## gaseous BMe2(hfac), hfac: hexafluoroacetylacetonato
PBE0-D3(BJ) results
B-C bond distance, center to ligand: 1.588 Å
B-O bond distance, center to ligand: 1.575 Å
IAO charge on the central B: 0.42 e
atoms-in-molecules (AIM) charge of the central B atom: 2.11 e

## gaseous BEt3, name: triethylborane
ωB97X-D3(BJ) results
r(B-C) (center to ligand): 1.579 Å
θ_C-B-C: 120 deg